When Ti4IrZn3 [P4/mmm] is calculated with r2SCAN, the Ti 3d partial density of states at the Fermi level per eV per Ti atom is 0.90, the Ir 5d partial density of states at the Fermi level per eV per Ir atom is 0.42 and the Zn 3d partial density of states at the Fermi level per eV per Zn atom is 0.012.
We ran r2SCAN on SrLa2MgCo [P4/mmm] and found that its Sr 4d partial density of states at the Fermi level per eV per Sr atom is 0.58, its La 5d partial density of states at the Fermi level per eV per La atom is 0.82, its La 4f partial density of states at the Fermi level per eV per La atom is 0.066 and its Co 3d partial density of states at the Fermi level per eV per Co atom is 0.43.